Compound	Case	Method	Remark	Result
In-Ga-Zn oxide (amorphous, 3:1:1 metal atomic ratio)	Ga atom (bonded to 4 O; 2.57 Å from the defect) at interstitial H (charge -1; as a hydroxyl; nearest metals Ga at 2.6 Å, Ga at 2.7 Å, In at 2.7 Å, In at 2.8 Å and In at 3.2 Å)	LAK on r2SCAN geometries	such values missed their lab check; a learned potential made the glass; metals trap two of the electrons, and in HSE06 such forms are almost never as stable as charge +1	C_Q (e²qQ/h) of ⁷¹Ga -15.4 MHz
gaseous MoSCl4	name: tetrachlorosulfidomolybdenum	binary-encounter-Bethe (BEB) theory on G0W0 levels//ωB97X-D3(BJ)	not checked against measurements	maximum total ionisation cross section by electron impact 22.3 Å²; electron energy at the peak of the ionisation cross section 68 eV
gaseous Pt(CO)2(NMe3)	name: dicarbonyl(trimethylamine)platinum	ωB97X-D3(BJ)	-	charge on the Pt atom from Hirshfeld population analysis (HPA) 0.07 e; Hirshfeld charge per carbonyl ligand -0.12 e; sum of Hirshfeld atomic charges over the trimethylamine ligand 0.16 e
amorphous ternary oxide containing gallium and zinc in a mole ratio of 1 to 2	O atom (bonded to 1 Ga and 3 Zn; 3.74 Å from the defect) at interstitial H (charge -1; as a hydroxyl; nearest metals Zn at 2.2 Å, Zn at 2.4 Å, Zn at 2.5 Å, Zn at 2.6 Å and Zn at 2.7 Å)	LAK on r2SCAN geometries	such values missed their lab check; a learned potential made the glass; metals trap two of the electrons, and in HSE06 such forms are almost never as stable as charge +1; includes a lasting rearrangement of the glass	¹⁷O quadrupole coupling C_Q (eQV_zz/h) 2.58 MHz
AlN(0001), with NH2 on three in four of the top Al atoms and NH3 on the rest, then modified (NH2 replaced by F: 1.0 per nm²)	recoil ejection of AlF from the surface, kick along the outward normal to the group AlF as a whole, which has 3 Al-N bonds to the surface and whose Al lies 2.52 Å below the highest atom, 1.00 nm² cell at 0 K	r2SCAN+rVV10 on r2SCAN geometries	not checked against measurements	frozen-fragment dissociation energy for loss of neutral AlF 10.22 eV
CoCp(CO)2 adsorbed on Si-terminated CoSi2(111) precovered with 6.1 I per nm²	surface cell area 1.49 nm²	RPBE//rev-vdW-DF2	the same calculation in rev-vdW-DF2 missed its lab check on clean surfaces; the search may have missed a lower arrangement of the layer	energy of adsorption (negative = exothermic) 0.17 eV
adsorbate-free Cu(111)	C atom (bonded to 2 H and 2 C; one of 2 alike) of intact adsorbed (di-sec-butylamino)silane, surface coverage 1.14 nm⁻²	r2SCAN+rVV10	-	C–H bond length 1.10 Å; length of the shortest carbon–carbon bond 1.52 Å; longest C–C bond 1.53 Å; height relative to the topmost heavy atom of the surface before adsorption 3.3 Å
hydroxylated (-111) surface of monoclinic HfO2 with 2.3 terminal and 2.3 bridging OH groups per nm²	Hf atom (bonded to 4 N, and to O of the surface) of intact adsorbed Hf(NEt2)4, surface coverage 0.57 nm⁻²	r2SCAN ΔSCF on r2SCAN+rVV10 geometries	its lab check passed, but had no case like this; at best metastable, as a reacted form is lower; less sure for a transition metal in a compound	XPS chemical shift of Hf 4f7/2 from the substrate component -1.43 eV; initial-state Hf 4f7/2 chemical shift referenced to the substrate signal -1.35 eV; relaxation contribution to the Hf 4f7/2 chemical shift with respect to the substrate peak -0.08 eV
N-precovered Ir(111) (3.9 N per nm²) with adsorbed CH	surface cell area 1.03 nm²	rev-vdW-DF2	-	net adsorbate charge (Bader partitioning of the electron density) -0.28 e; change in surface work function after adsorption -0.21 eV; highest adsorbate normal-mode frequency (harmonic approximation) 3030 cm-1
the first transition state in the aqueous oxidation of the Si-H bond of SiH(GeH3)(OH)-H (a cluster model of SiGe) by peracetic acid	3 further explicit waters, etchant at 1 mol/L, multistep oxidation; at this point: Si-O forms and 2 H transfers	ωB97M-V/SMD//B3LYP-D4	-	WBI of the Si–H bond to the leaving group 0.88; IAO net charge q(Si) of the central atom 0.89 e; q_IAO(leaving H) -0.19 e; Wiberg bond order of the Si–O bond being formed 0.36
amorphous HfO2 on an amorphous InGaZnO4 substrate	Ga atom (bonded to 5 O at 1.88 to 2.05 Å; 2.4 Å from the defect's centre; 2.6 Å into the amorphous InGaZnO4 from the interface) at an O vacancy (charge +2; 0.9 Å into the amorphous InGaZnO4 from the interface) in a stack	HSE06 ΔSCF	atoms' shifts narrowly missed their lab check; one small model of the interface; includes a wider rearrangement of the stack	Ga 2p CLS vs. mean BE inside defect-free a-InGaZnO4 0.42 eV
single adsorbed gold atom on (0001)-oriented ruthenium strained 3% in biaxial tension	-	transition-state theory on RPBE with r2SCAN+rVV10's prefactor	not checked against measurements	adatom hop rate per path along the easy diffusion direction at 25 °C 2.5e+10 s⁻¹; adatom hop rate per path along the easy diffusion direction at 100 °C 5.4e+10 s⁻¹